Calculated properties

At the r²SCAN level, double perovskite Ba<sub>2</sub>MgO<sub>6</sub>U ((111) plane strained biaxially by +1%) shows a lowest optical phonon at the zone centre (negative if imaginary) of -37.35 cm⁻¹, a mean electronic relative permittivity of 4.050, a long-wavelength refractive index (mean over directions) of 2.013 and a birefringence (extraordinary less ordinary index) of -0.004. At the r²SCAN level, NiS<sub>3</sub>Y (space group Pnma, #62) ((001) plane strained biaxially by -3%) shows a density of states within about 0.4 eV of the Fermi level of 0.426 states/eV per atom.